Calculated properties

Crystal & System & Functional & Vacuum level (VL) shift due to the adsorbate, referenced to the adsorbate-free surface [eV] \\
\hline
bare ($\bar{1}$11) surface of monoclinic HfO$_{2}$ & intact adsorbed MoOCl4, surface coverage 0.76 nm⁻² & r2SCAN on r2SCAN+rVV10 geometries & 0.69 \\